Calculated properties

When hexagonal Sc₂Fe₃Al (space group P6₃/mmc) is calculated with DFT-r2SCAN, the equilibrium crystal shape (ECS) elongation is 1, the flatness of the Wulff polyhedron is 1.04, the percentage area of the main crystallographic form in the equilibrium habit is 30 %, the average surface energy γ_avg of the Wulff particle is 1.87 J m⁻², the formation energy E_f of 5 nm NPs is -0.038 eV/atom and the degree of sphericity of the equilibrium crystal habit is 0.98.

We ran r2SCAN+rVV10 on Nb5S8 (space group C2/m) and found that its equilibrium crystal shape (ECS) elongation is 1.03, its flatness of the Wulff polyhedron is 5.46, its percentage area of the main crystallographic form in the equilibrium habit is 73 %, its average surface energy γ_avg of the Wulff particle is 0.52 J m⁻², its formation energy E_f of 5 nm NPs is -1.184 eV/atom and its degree of sphericity of the equilibrium crystal habit is 0.58.

When cubic GdRh₃ (space group Pm3̄m) is calculated with DFT-r2SCAN (remark: with most of the surface rearranged), the equilibrium crystal shape (ECS) elongation is 1, the flatness of the Wulff polyhedron is 1, the percentage area of the main crystallographic form in the equilibrium habit is 53 %, the average surface energy γ_avg of the Wulff particle is 1.676 J m⁻², the formation energy E_f of 5 nm NPs is -0.243 eV/atom and the degree of sphericity of the equilibrium crystal habit is 0.98.

When rhombohedral CaHgO₂ (space group R3̄m) is calculated with DFT-r2SCAN, the equilibrium crystal shape (ECS) elongation is 2.14, the flatness of the Wulff polyhedron is 1, the percentage area of the main crystallographic form in the equilibrium habit is 100 %, the average surface energy γ_avg of the Wulff particle is 0.48 J m⁻² and the formation energy E_f of 5 nm NPs is -1.837 eV/atom.